## Ga-Zn-O in the amorphous phase (Ga:Zn at. ratio 1:5), Zn atom (bonded to 4 O; 2.53 Å from the defect) at an O vacancy (charge +2; the missing O was bonded to 4 Zn; nearest metals Zn at 2.1 Å, Zn at 2.4 Å, Zn at 2.5 Å, Zn at 2.5 Å and Zn at 3.0 Å)
DFT-r2SCAN results
remark: not checked against measurements; a learned potential made the glass; without the cell's charged background, about 0.2 eV higher per unit of positive charge; with the core hole its sign may differ
initial-state zinc 1s core-electron binding energy minus its mean value in the film without defects: 0.57 eV
ΔE_B(Zn 1s, initial state) with respect to the same site in the defect-free cell: 0.64 eV